Computed values

[transition-state theory on r2SCAN+rVV10] amorphous MgSiO3, reaction Mg-O + NH3 → Mg-NH2 + H-O of one molecule with one Mg-O bond, at one 1.91 Å bond picked for a low transition state, with the attacked Mg bonded to 5 O, and the leaving O to 1 Si and 2 Mg at angles of 88° and 170° to the bond (remark: not checked against measurements; a learned potential made the glass; other bonds change too; includes the molecule's move from another atom, where it may react more easily; the attacked bond doesn't fully break; no tunnelling or back reaction): log₁₀ A (pre-exponential factor A in s⁻¹, with zero-point correction, 25 °C) = 14.0, log₁₀ A (pre-exponential factor A in s⁻¹, with zero-point correction, 400 °C) = 13.4, log₁₀ A (pre-exponential factor A in s⁻¹, with zero-point correction, 900 °C) = 13.2
[transition-state theory on r2SCAN+rVV10] silicon-rich hydrogenated amorphous silicon nitride (SiN:H) with 13% H (modelled as Si52N56H16), reaction Si-Si + H2 → Si-H + H-Si of one molecule with one Si-Si bond, at one 2.26 Å bond picked for a low transition state, with the attacked Si bonded to 3 N and 1 Si, and the leaving Si to 3 N and 1 Si at angles of 96°, 109° and 122° to the bond (remark: not checked against measurements; the glass is a bond-switching model; a higher saddle may lie on the way; no tunnelling or back reaction): log₁₀ A (pre-exponential factor A in s⁻¹, with zero-point correction, 25 °C) = 9.8, log₁₀ of the elementary-step rate constant in s⁻¹ once the molecule has reached the bond, at 400 °C = -5.0, log₁₀ of the pseudo-first-order rate constant per bond in s⁻¹, in equilibrium with gas at 1 bar and 400 °C = -7.5, log₁₀ A (pre-exponential factor A in s⁻¹, with zero-point correction, 400 °C) = 9.8, log₁₀ of the elementary-step rate constant in s⁻¹ once the molecule has reached the bond, at 900 °C = 1.2, log₁₀ of the pseudo-first-order rate constant per bond in s⁻¹, in equilibrium with gas at 1 bar and 900 °C = -1.5
[transition-state theory on r2SCAN+rVV10] porous carbon-doped oxide (SiCOH) with a methyl-to-silicon ratio of 2:3 (Si27C18O45H54 supercell), reaction Si-O + H2S → Si-SH + H-O of one molecule with one Si-O bond, attack on the Si of an SiO4 unit at one 1.61 Å bond chosen for a low saddle point, leaving O shared by 2 Si with a bridging angle of 146° (remark: not checked against measurements; the glass is a bond-switching model; rough, as the saddle's unstable mode wasn't resolved; no tunnelling or back reaction): log₁₀ A (pre-exponential factor A in s⁻¹, with zero-point correction, 25 °C) = 9.9, log₁₀ of the elementary-step rate constant in s⁻¹ once the molecule has reached the bond, at 400 °C = -3.4, log₁₀ of the pseudo-first-order rate constant per bond in s⁻¹, in equilibrium with gas at 1 bar and 400 °C = -7.0, log₁₀ A (pre-exponential factor A in s⁻¹, with zero-point correction, 400 °C) = 10.1, log₁₀ of the elementary-step rate constant in s⁻¹ once the molecule has reached the bond, at 900 °C = 2.4, log₁₀ of the pseudo-first-order rate constant per bond in s⁻¹, in equilibrium with gas at 1 bar and 900 °C = -1.9
[transition-state theory on r2SCAN+rVV10] densified vitreous SiO2, reaction Si-O + HCl → Si-Cl + H-O of one molecule with one Si-O bond, attack on the Si of an SiO4 unit at one 1.64 Å bond chosen for a low saddle point, leaving O shared by 2 Si with a bridging angle of 133° (remark: not checked against measurements; the glass is a bond-switching model; rough, as the saddle's unstable mode wasn't resolved; a higher saddle may lie on the way; no tunnelling or back reaction): log₁₀ A (pre-exponential factor A in s⁻¹, with zero-point correction, 900 °C) = 12.1
[transition-state theory on r2SCAN+rVV10] amorphous phase of GeSe2, reaction Se-Se + CH3OH → Se-OCH3 + H-Se of one molecule with one Se-Se bond, at one 2.38 Å bond picked for a low transition state, with the attacked Se bonded to 1 Ge and 1 Se, and the leaving Se to 1 Ge and 1 Se at an angle of 96° to the bond (remark: not checked against measurements; a learned potential made the glass; a higher saddle may lie on the way; no tunnelling or back reaction): log₁₀ A (pre-exponential factor A in s⁻¹, with zero-point correction, 25 °C) = 14.2, log₁₀ of the elementary-step rate constant in s⁻¹ once the molecule has reached the bond, at 400 °C = -2.4, log₁₀ A (pre-exponential factor A in s⁻¹, with zero-point correction, 400 °C) = 12.8, log₁₀ of the elementary-step rate constant in s⁻¹ once the molecule has reached the bond, at 900 °C = 3.7, log₁₀ A (pre-exponential factor A in s⁻¹, with zero-point correction, 900 °C) = 12.4
[transition-state theory on r2SCAN+rVV10] a-SiO2 with OH:Si = 1:6 (Si36O75H6 cell), reaction Si-O + HBr → Si-Br + H-O of one molecule with one Si-O bond, one bond chosen as representative, 1.61 Å long, coordination 4 O at the attacked Si and 2 Si at the leaving O, angle at that O 156° (remark: not checked against measurements; the glass is a bond-switching model; no tunnelling or back reaction): log₁₀ A (pre-exponential factor A in s⁻¹, with zero-point correction, 25 °C) = 11.5, log₁₀ of the elementary-step rate constant in s⁻¹ once the molecule has reached the bond, at 400 °C = -3.7, log₁₀ of the pseudo-first-order rate constant per bond in s⁻¹, in equilibrium with gas at 1 bar and 400 °C = -10.4, log₁₀ A (pre-exponential factor A in s⁻¹, with zero-point correction, 400 °C) = 11.6, log₁₀ of the elementary-step rate constant in s⁻¹ once the molecule has reached the bond, at 900 °C = 2.9, log₁₀ of the pseudo-first-order rate constant per bond in s⁻¹, in equilibrium with gas at 1 bar and 900 °C = -3.7
[transition-state theory on r2SCAN+rVV10] non-crystalline SiC hydrogenated to 42 at.% H (cell formula Si40C44H60), reaction Si-Si + H2S → Si-SH + H-Si of one molecule with one Si-Si bond, for cleavage of one 2.4 Å bond chosen for its low TS energy, with attack on Si bound to 3 C and 1 Si, the leaving-group Si joined to 3 C and 1 Si at 96°, 101° and 118° to the cleaved bond (remark: not checked against measurements; the glass is a bond-switching model; other bonds change too; no tunnelling or back reaction): log₁₀ A (pre-exponential factor A in s⁻¹, with zero-point correction, 900 °C) = 12.6
[transition-state theory on r2SCAN+rVV10] amorphous phase of TeO2, reaction Te-O + HF → Te-F + H-O of one molecule with one Te-O bond, attack on the Te of an TeO4 unit at one 1.89 Å bond chosen for a low saddle point, leaving O shared by 2 Te with a bridging angle of 107° (remark: not checked against measurements; a learned potential made the glass; the highest of 3 saddles; rough, as the saddle's unstable mode wasn't resolved; no tunnelling or back reaction): log₁₀ A (pre-exponential factor A in s⁻¹, with zero-point correction, 25 °C) = 12.8, log₁₀ of the elementary-step rate constant in s⁻¹ once the molecule has reached the bond, at 400 °C = 8.6, log₁₀ of the pseudo-first-order rate constant per bond in s⁻¹, in equilibrium with gas at 1 bar and 400 °C = 7.3, log₁₀ A (pre-exponential factor A in s⁻¹, with zero-point correction, 400 °C) = 12.8, log₁₀ of the elementary-step rate constant in s⁻¹ once the molecule has reached the bond, at 900 °C = 10.4, log₁₀ of the pseudo-first-order rate constant per bond in s⁻¹, in equilibrium with gas at 1 bar and 900 °C = 6.5
[transition-state theory on r2SCAN+rVV10] amorphous phase of GeSe, reaction Ge-Ge + H2O → Ge-OH + H-Ge of one molecule with one Ge-Ge bond, for cleavage of one 2.65 Å bond chosen for its low TS energy, with attack on Ge bound to 2 Se and 2 Ge, the leaving-group Ge joined to 2 Se and 2 Ge at 99°, 108° and 140° to the cleaved bond (remark: not checked against measurements; a learned potential made the glass; the highest of 2 saddles; no tunnelling or back reaction): log₁₀ A (pre-exponential factor A in s⁻¹, with zero-point correction, 25 °C) = 12.8, log₁₀ of the elementary-step rate constant in s⁻¹ once the molecule has reached the bond, at 400 °C = 6.4, log₁₀ of the pseudo-first-order rate constant per bond in s⁻¹, in equilibrium with gas at 1 bar and 400 °C = -1.7, log₁₀ A (pre-exponential factor A in s⁻¹, with zero-point correction, 400 °C) = 12.5, log₁₀ of the elementary-step rate constant in s⁻¹ once the molecule has reached the bond, at 900 °C = 8.9, log₁₀ of the pseudo-first-order rate constant per bond in s⁻¹, in equilibrium with gas at 1 bar and 900 °C = 1.3
[transition-state theory on r2SCAN+rVV10] amorphous SiOCN with 11 at.% H (Si40O40N18C10H14 model), reaction Si-O + H2S → Si-SH + H-O of one molecule with one Si-O bond, single typical site: bond length 1.62 Å, Si under attack with 3 O and 1 N neighbors, departing O with 2 Si neighbors and a bond angle of 120° (remark: not checked against measurements; the glass is a bond-switching model; the attacked bond doesn't fully break; no tunnelling or back reaction): log₁₀ A (pre-exponential factor A in s⁻¹, with zero-point correction, 25 °C) = 11.0, log₁₀ of the elementary-step rate constant in s⁻¹ once the molecule has reached the bond, at 400 °C = -12.3, log₁₀ of the pseudo-first-order rate constant per bond in s⁻¹, in equilibrium with gas at 1 bar and 400 °C = -16.5, log₁₀ A (pre-exponential factor A in s⁻¹, with zero-point correction, 400 °C) = 11.1, log₁₀ of the elementary-step rate constant in s⁻¹ once the molecule has reached the bond, at 900 °C = -2.3, log₁₀ of the pseudo-first-order rate constant per bond in s⁻¹, in equilibrium with gas at 1 bar and 900 °C = -7.4
[transition-state theory on r2SCAN+rVV10] amorphous phase of TiO2, reaction Ti-O + CH3OH → Ti-OCH3 + H-O of one molecule with one Ti-O bond, a single typical 1.97 Å bond between the attacked Ti (bound to 6 O) and the leaving O (bound to 3 Ti, angles to the bond 102° and 145°) (remark: not checked against measurements; a learned potential made the glass; other bonds change too; includes the molecule's move from another atom, where it may react more easily; the attacked bond doesn't fully break; no tunnelling or back reaction): log₁₀ A (pre-exponential factor A in s⁻¹, with zero-point correction, 25 °C) = 13.9, log₁₀ A (pre-exponential factor A in s⁻¹, with zero-point correction, 400 °C) = 13.5, log₁₀ A (pre-exponential factor A in s⁻¹, with zero-point correction, 900 °C) = 13.5
[transition-state theory on r2SCAN+rVV10] amorphous carbon-doped silicon oxide (SiCOH) with a methyl/Si molar ratio of unity (represented by Si22C22O33H66), reaction Si-O + H2S → Si-SH + H-O of one molecule with one Si-O bond, single typical site: bond length 1.61 Å, Si under attack with 3 O and 1 C neighbors, departing O with 2 Si neighbors and a bond angle of 149° (remark: not checked against measurements; the glass is a bond-switching model; rough, as the saddle's unstable mode wasn't resolved; a higher saddle may lie on the way; no tunnelling or back reaction): log₁₀ A (pre-exponential factor A in s⁻¹, with zero-point correction, 900 °C) = 10.2
[transition-state theory on r2SCAN+rVV10] amorphous phase of As2Se3, reaction Se-Se + HF → Se-F + H-Se of one molecule with one Se-Se bond, one bond chosen as typical (2.37 Å), attacked Se coordinated by 1 Se and 1 As, leaving Se by 1 Se and 1 As, angle to the bond 90° (remark: not checked against measurements; a learned potential made the glass; other bonds change too; no tunnelling or back reaction): log₁₀ A (pre-exponential factor A in s⁻¹, with zero-point correction, 900 °C) = 12.4
[transition-state theory on r2SCAN+rVV10] amorphous Si2N2O, reaction Si-N + HCl → Si-Cl + H-N of one molecule with one Si-N bond, at one 1.87 Å bond picked for a low product, with the attacked Si bonded to 1 O and 3 N, and the leaving N to 3 Si at angles of 89° and 153° to the bond (remark: not checked against measurements; a learned potential made the glass; no tunnelling or back reaction): log₁₀ A (pre-exponential factor A in s⁻¹, with zero-point correction, 900 °C) = 12.9
[transition-state theory on r2SCAN+rVV10] amorphous Zn2SiO4, reaction Si-O + NH3 → Si-NH2 + H-O of one molecule with one Si-O bond, at one 1.65 Å bond picked for a low product, with the attacked Si bonded to 4 O, and the leaving O to 1 Si and 2 Zn at angles of 119° and 123° to the bond (remark: not checked against measurements; a learned potential made the glass; other bonds change too; includes the molecule's move from another atom, where it may react more easily; rough, as the saddle's unstable mode wasn't resolved; no tunnelling or back reaction): log₁₀ A (pre-exponential factor A in s⁻¹, with zero-point correction, 25 °C) = 14.0, log₁₀ A (pre-exponential factor A in s⁻¹, with zero-point correction, 400 °C) = 13.5, log₁₀ A (pre-exponential factor A in s⁻¹, with zero-point correction, 900 °C) = 13.4
[transition-state theory on r2SCAN+rVV10] BPSG with an atomic ratio B:P:Si = 3:2:14 (modeled as Si28B6P4O75), reaction P=O + HCl → P(Cl)-OH of one molecule with one P=O bond, for a typical P=O bond of 1.45 Å, d(P–O) = 1.45, 1.57, 1.57, 1.58 Å at the attacked P, doubly bonded O coordinated to 1 P (remark: not checked against measurements; the glass is a bond-switching model; no tunnelling or back reaction): log₁₀ A (pre-exponential factor A in s⁻¹, with zero-point correction, 25 °C) = 10.4, log₁₀ of the elementary-step rate constant in s⁻¹ once the molecule has reached the bond, at 400 °C = 0.0, log₁₀ of the pseudo-first-order rate constant per bond in s⁻¹, in equilibrium with gas at 1 bar and 400 °C = -3.0, log₁₀ A (pre-exponential factor A in s⁻¹, with zero-point correction, 400 °C) = 11.2, log₁₀ of the elementary-step rate constant in s⁻¹ once the molecule has reached the bond, at 900 °C = 5.1, log₁₀ of the pseudo-first-order rate constant per bond in s⁻¹, in equilibrium with gas at 1 bar and 900 °C = 0.4
[transition-state theory on r2SCAN+rVV10] amorphous Zr2Al2O7, reaction Zr-O + NH3 → Zr-NH2 + H-O of one molecule with one Zr-O bond, at one 2.17 Å bond picked as typical, with the attacked Zr bonded to 7 O, and the leaving O to 1 Al and 2 Zr at angles of 97° and 107° to the bond (remark: not checked against measurements; a learned potential made the glass; other bonds change too; includes the molecule's move from another atom, where it may react more easily; rough, as the saddle's unstable mode wasn't resolved; the attacked bond doesn't fully break; no tunnelling or back reaction): log₁₀ A (pre-exponential factor A in s⁻¹, with zero-point correction, 25 °C) = 14.3, log₁₀ A (pre-exponential factor A in s⁻¹, with zero-point correction, 400 °C) = 13.4, log₁₀ A (pre-exponential factor A in s⁻¹, with zero-point correction, 900 °C) = 13.2